Calculated properties

β-copper pyrophosphate in C2/m, +1% biaxial strain in the (100) plane, other dimensions held by PBEsol (remark: not the ground state) → average nearest-neighbor distance 1.608 Å, min. Cu–1NN distance 1.923 Å, maximum first-shell bond length around copper 1.994 Å
tellurium tetrafluoride in P212121, +3% shear strain between [001] and [010] by PBE+D3(BJ) → average nearest-neighbor distance 1.961 Å, min. Te–1NN distance 1.883 Å, maximum first-shell bond length around tellurium 2.218 Å
Hf2CaBaO6 in P4/mmm, on the lattice of BaSrHf2O6 by PBE → average nearest-neighbor distance 2.248 Å, mean Ca-site bond distance (CN = 12) 2.916 Å
AlCuNb2 in Pmmm, +2% biaxial strain in the (001) plane, other dimensions held by r2SCAN → average nearest-neighbor distance 2.753 Å, min. Cu–1NN distance 2.771 Å, maximum first-shell bond length around copper 2.891 Å
ScInSb2S6, sheet by PBEsol → average nearest-neighbor distance 2.566 Å, vertical distance between the top and bottom atoms 6.313 Å, unit-cell parameter a 3.770 Å, unit-cell edge length b 6.735 Å, average distance from the S site to its first coordination shell 2.685 Å
CrSeTe in P3m1, +2.25% shear strain between [0001] and [11-20] by rev-vdW-DF2 → average nearest-neighbor distance 2.542 Å, min. Te–1NN distance 2.713 Å, maximum first-shell bond length around tellurium 2.722 Å
rhombohedral rubidium germanium iodide in R3m, +3% biaxial strain in the (10-10) plane by PBEsol (remark: doubtful: the k-mesh, or the interpolation on it, may be too coarse) → average nearest-neighbor distance 3.026 Å, min. I–1NN distance 2.794 Å, maximum first-shell bond length around iodine 3.126 Å
molybdenum dioxide, two-dimensional crystal by PBEsol → average nearest-neighbor distance 2.021 Å, vertical distance between the top and bottom atoms 2.434 Å, unit-cell parameter a 2.795 Å, mean Mo-site bond distance (CN = 6) 2.021 Å
Sc2SeTe2, sheet, +3% uniaxial strain in its plane, at right angles to a shortest lattice vector, other dimensions held by PBE → average nearest-neighbor distance 2.802 Å, vertical distance between the top and bottom atoms 6.601 Å, min. Se–1NN distance 2.649 Å, maximum first-shell bond length around selenium 2.667 Å
Hf2MgO5 in Cmcm, on the lattice of MgTi2O5 by PBE → average nearest-neighbor distance 1.934 Å, mean Hf-site bond distance (CN = 6) 2.027 Å
Cd4SSe2Te in P3m1, +2% biaxial strain in the (0001) plane, other dimensions held by PBEsol → average nearest-neighbor distance 2.649 Å, min. Se–1NN distance 2.658 Å, maximum first-shell bond length around selenium 2.683 Å
WMoS3Se in Cm, +3% biaxial strain in the (100) plane, other dimensions held by PBE+D3(BJ) → average nearest-neighbor distance 2.444 Å, min. W–1NN distance 2.414 Å, maximum first-shell bond length around tungsten 2.546 Å
zirconium tetrachloride in P2/c, +1.2% shear strain between [001] and [010] by PBE+D3(BJ) → average nearest-neighbor distance 2.392 Å, min. Cl–1NN distance 2.322 Å, maximum first-shell bond length around chlorine 2.678 Å
TaTiBa2O6 in P4/mmm, +1% biaxial strain in the (001) plane, other dimensions held by PBEsol → average nearest-neighbor distance 2.177 Å, min. Ta–1NN distance 2.001 Å, maximum first-shell bond length around tantalum 2.037 Å
hexagonal GeSb4Te7 in P-3m1, +2% biaxial strain in the (0001) plane, other dimensions held by rVV10 → average nearest-neighbor distance 3.103 Å, min. Sb–1NN distance 3.083 Å, maximum first-shell bond length around antimony 3.283 Å
SnBa2Te4 in I4/mmm, on the lattice of Ba2TiTe4 by PBEsol → average nearest-neighbor distance 2.906 Å, mean Sn-site bond distance (CN = 6) 2.747 Å
lanthanum vanadite in R-3c, on the lattice of LaNiO3 by r2SCAN → average nearest-neighbor distance 2.027 Å, mean V-site bond distance (CN = 6) 1.938 Å
Nb2Re2Se7Te in Pm, +3% biaxial strain in the (001) plane, other dimensions held by PBE+D3(BJ) → average nearest-neighbor distance 2.577 Å, min. Se–1NN distance 2.475 Å, maximum first-shell bond length around selenium 2.651 Å
fluorite-type CuAl2, +3% biaxial strain in the (001) plane, other dimensions held by PBEsol → average nearest-neighbor distance 2.531 Å, min. Al–1NN distance 2.531 Å, maximum first-shell bond length around aluminum 2.531 Å
titanium orthosilicate in Cmmm, -2.25% uniaxial strain along [100], other dimensions held by PBE → average nearest-neighbor distance 1.817 Å, min. Ti–1NN distance 1.910 Å, maximum first-shell bond length around titanium 2.014 Å
Co6TiMgC2 in P4/mmm, +2% uniaxial strain along [100], other dimensions held by PBEsol → average nearest-neighbor distance 2.012 Å, min. Ti–1NN distance 2.548 Å, maximum first-shell bond length around titanium 2.650 Å
ordered CdSe0.5S0.5 in P-4m2, +1.5% biaxial strain in the (001) plane, other dimensions held by PBE → average nearest-neighbor distance 2.626 Å, min. Se–1NN distance 2.687 Å, maximum first-shell bond length around selenium 2.687 Å
BiNb6Sb in Pm-3, +1.5% shear strain between [001] and [110] by r2SCAN → average nearest-neighbor distance 2.709 Å, min. Nb–1NN distance 2.623 Å, maximum first-shell bond length around niobium 3.288 Å
NbWCo4 in F-43m, +3% uniaxial strain along [001], other dimensions held by PBEsol → average nearest-neighbor distance 2.459 Å, min. Co–1NN distance 2.320 Å, maximum first-shell bond length around cobalt 2.369 Å